Computed values

Calculations on Fe3Al [Fm-3m] (+1% biaxial strain in the (111) plane) with PET-OMat-S (machine-learned potential) yield a V/N of 11.9 A^3/atom.

With rev-vdW-DF2, we obtain for 1T-PtSe₂ [#164] (+2.25% biaxial (0001) strain at constant perpendicular cell length) a density of states within about 0.2 eV of the Fermi energy of 0.290 states/eV per atom, an average band velocity magnitude at E_F of 4.216 10⁵ m/s, an energy relative to the unstrained structure of 14.36 meV/atom and an average in-plane stress (tensile positive) of 4.780 GPa.

With hybrid DFT (HSE06), we obtain for Mn₄CuTe₈ [#216] a V/N of 27.2 A^3/atom.

Calculations on Hf₃V₄N₇ [#12] with DFT (PBEsol) yield a V/N of 10.0 A^3/atom.

With r2SCAN+D3(BJ), we obtain for C₄H₁₂Br₆O₄Ta₂ [#2] (biaxially strained by -4.5% in the (001) plane) (remark: doubtful) an electron effective mass m* of 4.72 m_0.

As measured, PbI2 (2H, P-3m1) has a density of 6.16 g/cm³. With DFT (PBEsol), we obtain for PbI₂ [#62] a density of 5.885 g/cm³, an average distance from each atom to its closest neighbor of 3.190 angstrom, an a-axis length of 15.56 angstrom, a b lattice parameter of 4.573 angstrom, a length of lattice vector c of 7.313 angstrom and an avg. NN distance at the Pb site (7 neighbors) of 3.403 angstrom.

With r2SCAN+D4, we obtain for C₁₂H₁₄N₄O₆Zn [#2] an electron effective mass m* of 1.77 m_0.

With DFT (PBEsol), we obtain for ordered HgSe₀.₈Te₀.₂ [#156] (-1.5% strain applied along the [0001] axis) a V/N of 30.0 A^3/atom.

Calculations on Ti₃Ni₅Al₂ [#123] with DFT (r2SCAN) yield a density of 6.378 g/cm³, an average distance from each atom to its closest neighbor of 2.541 angstrom, an a-axis length of 2.933 angstrom, a length of lattice vector c of 14.87 angstrom and a mean distance between the Ni site and its first-shell neighbors of 2.641 angstrom.

With DFT (r2SCAN), we obtain for TaMn2Ga [P4/mmm] (+3.6% biaxial strain in the (001) plane, other dimensions held) (remark: doubtful: the cells may be in different spin or electronic states, so their differences needn't come from the stated change) a highest spin moment of any atom of 2.904 μB, an energy relative to the unstrained structure of 1.985 meV/atom and an average in-plane stress (tensile positive) of 3.356 GPa.

With PET-MAD-S 1.6 (machine-learned potential), we obtain for MoRu₄Al₃ [#65] a heat of formation of -0.59 eV/atom.

With M08-SO, we obtain for InGaPAs [Pmm2] (+1.6% biaxial strain in the (001) plane, other dimensions held) a calculated bandgap energy of 2.46 eV.